LAK on r2SCAN geometries run on Zn2SnO4 (P4122) with Ce on 3.12% of the Zn sites (7.7×10²⁰ cm⁻³), periodic array of neutral dopants, site beside 4 O, at the undoped r2SCAN lattice, no spin-orbit coupling (remark: not checked against measurements; the relaxation didn't fully converge) finished: mean energy of the second-lowest majority-spin Ce f level in the conduction band (above the valence band edge) = 4.32 eV, bottom of the second-lowest majority-spin Ce f level in the conduction band (above the valence band edge) = 4.20 eV, top of the second-lowest majority-spin Ce f level in the conduction band (above the valence band edge) = 4.42 eV, filling of the second-lowest majority-spin Ce f level in the conduction band = 0.0 %, share on Ce of the second-lowest majority-spin Ce f level in the conduction band = 92 %